a free-standing (100) film of 6 cation layers cut from antipolar orthorhombic (Pbca) ZrO2, indexed on a 10.1 × 5.3 × 5.1 Å cell, with 4 H2O taken up on each face per 27 Å² cell by LDA on r²SCAN+rVV10 geometries (remark: not checked against measurements; some molecules are loosely bound and turn easily; sensitive to the arrangement of H) => absolute vacuum-level difference between the two surfaces 0.01 eV
freestanding HfO2 membrane with (112) faces and 8 cation layers, derived from the tetragonal P42/nmc polymorph, top and bottom surfaces each with 3 H2O added per 36 Å², Miller indices of the 3.6 × 3.6 × 5.2 Å cell by r²SCAN+rVV10 (remark: not checked against measurements; it may have no barrier to the lower form; some molecules are loosely bound and turn easily; sensitive to the arrangement of H; only metastable) => absolute vacuum-level difference between the two surfaces 0.00 eV, ionisation energy minus that of the adsorbate-free film (taken from the bulk valence band edge, mean of both sides) 0.02 eV
freestanding Hf0.5Zr0.5O2 membrane with (100) faces and 8 cation layers, derived from the tetragonal P42/nmc polymorph, 5 H2O adsorbed on each side of the slab per 37 Å² cell, Hf and Zr on alternating planes, indexed to a 3.6 × 3.6 × 5.2 Å bulk cell by r²SCAN on r²SCAN+rVV10 geometries (remark: not checked against measurements; some molecules are loosely bound and turn easily; sensitive to the arrangement of H) => absolute vacuum-level difference between the two surfaces 0.67 eV